La7BBr12 (space group R-3, no. 148) was studied in r2SCAN+rVV10, where its average Bader volume of La equals 24.0 Å^3, its average Bader volume of B equals 25.5 Å^3 and its average Bader volume of Br equals 39.4 Å^3.
CaRu2C2 (space group Fddd, no. 70) was studied in r2SCAN, where its average Bader volume of Ca equals 12.8 Å^3, its average Bader volume of Ru equals 15.8 Å^3 and its average Bader volume of C equals 11.4 Å^3.
Within r2SCAN+rVV10, C8H7BF3K (space group Pca21) is found to have an average Bader volume of K of 19.6 Å^3, an average Bader volume of B of 1.4 Å^3, an average Bader volume of C of 12.0 Å^3, an average Bader volume of H of 6.7 Å^3 and an average Bader volume of F of 15.6 Å^3.
Within r2SCAN+rVV10, Se2S (space group P1, no. 1) is found to have an average Bader volume of Se of 29.5 Å^3 and an average Bader volume of S of 26.4 Å^3.
Within r2SCAN, DyRu4B4 (space group I4_1/acd, no. 142) is found to have an average Bader volume of Dy of 14.1 Å^3, an average Bader volume of Ru of 14.6 Å^3 and an average Bader volume of B of 7.8 Å^3.
Within r2SCAN, SrMg4Ir (space group Pmma) is found to have an average Bader volume of Sr of 23.3 Å^3, an average Bader volume of Mg of 15.8 Å^3 and an average Bader volume of Ir of 59.9 Å^3.
C2H8N6O2 (space group Pna2_1, no. 33) was studied in r2SCAN+rVV10, where its average Bader volume of C equals 3.8 Å^3, its average Bader volume of H equals 3.2 Å^3, its average Bader volume of O equals 16.0 Å^3 and its average Bader volume of N equals 13.4 Å^3.
YbNi (space group Pnma, no. 62) was studied in r2SCAN, where its average Bader volume of Yb equals 17.7 Å^3 and its average Bader volume of Ni equals 21.6 Å^3.
La4RhPS2 (space group P2/m) was studied in r2SCAN+rVV10, where its average Bader volume of La equals 22.4 Å^3, its average Bader volume of Rh equals 31.2 Å^3, its average Bader volume of P equals 31.1 Å^3 and its average Bader volume of S equals 29.4 Å^3.
Within r2SCAN, Ca4PdAu2 (space group R-3m, no. 166) is found to have an average Bader volume of Ca of 15.6 Å^3, an average Bader volume of Pd of 30.8 Å^3 and an average Bader volume of Au of 44.6 Å^3.
LaY2MgN (space group P4/mmm, no. 123) was studied in r2SCAN, where its average Bader volume of La equals 28.6 Å^3, its average Bader volume of Y equals 22.0 Å^3, its average Bader volume of Mg equals 34.6 Å^3 and its average Bader volume of N equals 16.7 Å^3.
Cs3Sb2(NO3)3F6 (space group C2/c, no. 15) was studied in r2SCAN, where its average Bader volume of Cs equals 36.5 Å^3, its average Bader volume of Sb equals 17.9 Å^3, its average Bader volume of N equals 5.8 Å^3, its average Bader volume of O equals 16.0 Å^3 and its average Bader volume of F equals 16.7 Å^3.